DD-PBE0 on HSE06 geometries run on InGaZnO₄ (IGZO) [P2/m, monoclinic], zinc vacancy paired with aluminum substituting for zinc, Ga and Zn ordered in rows, charge 0, spin 1/2, about C1 symmetry, nucleus: In with 6 O at 2.10 to 2.28 Å, 4.62 Å from the atom with the most spin (remark: this charge is never the stable one) finished: e²Qq/h of ¹¹⁵In = 221 MHz, spin-up minus spin-down electron count in the atom's Voronoi cell = 0.000 electrons
HSE06 run on bixbyite indium sesquioxide, indium vacancy, charge +2, spin 3/2, on the In site with 6 O at a mean 2.19 Å, about C2 symmetry, nucleus: In with 6 O at 2.13 to 2.20 Å, 2.17 Å from the atom with the most spin, mean of 2 alike (remark: a lower, rearranged state exists; the state is in doubt; the ground state is unsure) finished: e²Qq/h of ¹¹⁵In = -120 MHz, η = 0.45, spin-up minus spin-down electron count in the atom's Voronoi cell = -0.004 electrons, PAW-sphere s spin population of the atom = -0.005 electrons, integrated p spin density inside the atomic PAW sphere = -0.005 electrons, atomic d spin population ρd (PAW sphere) = 0.003 electrons